Compound	Space group	System	Theory	Remark	Result
Ba₆Sr₂MgCa₃	No. 44	-0.75% uniaxial strain along [100]	HSE06	-	computed band gap 0.00 eV
LiIBr₂	No. 166	-	LDA	without LO-TO splitting	highest optical phonon frequency at Γ 245 1/cm
InGa₂AlSb₄	No. 82	-	PBEsol	-	ΔH_f -0.10 eV per atom
In₄SnO₈	No. 12	-	SevenNet-l3i5 (machine-learned potential)	-	mean atomic volume 15.1 A^3/atom
Mg₂NbIn	No. 123	-	PET-OMat-S (machine-learned potential)	-	modulus of rigidity (Hill average) 58.43 GPa; Hill-averaged Young's modulus 140.0 GPa; elastic stiffness coefficient c11 138.5 GPa; elastic stiffness coefficient c12 60.76 GPa; elastic stiffness coefficient c13 45.49 GPa; elastic stiffness coefficient c33 120.0 GPa
GaAlNP	P3m1	+4.5% uniaxial strain along [0001], other dimensions held	mBJ	-	computed band gap 0.00 eV
KAu	Cmcm	-	optB88-vdW	doubtful: the gap is so narrow that the bands may be crossed or inverted	computed band gap 0.11 eV
GaB₄P₅	No. 160	-	PBEsol	-	lowest Γ-point phonon frequency excluding acoustic modes (imaginary reported as negative) 83.62 1/cm